First-principles data

Compound & Space group & Theory & Remark & Result \\
\hline
In$_2$GaAlSb$_4$ & No. 160 & r2SCAN & doubtful: it includes the strain energy of another functional's geometry & ΔE$_f$ -0.2 eV/atom \\
RbCaInP$_2$ & No. 115 & PBE0@PBE & - & calculated smallest direct gap 2.312 eV \\
Sr$_3$Sb$_4$ & No. 43 & MACE-MPA-0 (machine-learned potential) & without LO-TO splitting & ω$_{max}$(Γ) 142 cm^-1 \\
Sc2AlN3 & Immm & PBE & - & ΔE$_f$ -1.6 eV/atom \\